| crystal | system | method | remark | ground-state spin multiplicity |
|---|---|---|---|---|
| gaseous HfMe(OMe)⁻ | anion of: methoxo(methyl)hafnium | ωB97M-V//ωB97X-D3(BJ) | - | 2 |
| gaseous Lu(OH)2⁻ | anion of: dihydroxolutetium | ωB97M-V//ωB97X-D3(BJ) | - | 1 |
| gaseous CoCl | - | ωB97M-V//ωB97X-D3(BJ) | - | 3 |
| gaseous Rh(Me-amd)(CO)2 | Me-amd: N,N'-dimethylacetamidinato | ωB97M-V//PBE0-D3(BJ) | - | 1 |
| gaseous MoCl5(NMe3) | - | ωB97M-V//PBE0-D3(BJ) | - | 2 |
| gaseous SnH2 | - | ωB97M-V//PBE0-D3(BJ) | - | 1 |
| gaseous Mo(OiPr)4 | - | ωB97M-V//PBE0-D3(BJ) | a ground state's spin is unsure | 3 |
| gaseous Zr(NEtMe)3⁻ | anion of: tris(ethylmethylamido)zirconium | ωB97M-V//ωB97X-D3(BJ) | more diffuse functions might bind the anion more | 1 |